{"formula": "ZrNi5B2 (zirconium nickel boride)", "sg": "Immm", "case": "(100) surface plane, 6.7 Å thick", "xc": "PBEsol", "work function φ [eV]": 4.5}
{"formula": "Ta4GeSi", "sg": "P4/mcc", "case": "(101) surface plane, 7.9 Å thick", "xc": "rev-vdW-DF2", "work function φ [eV]": 4.3}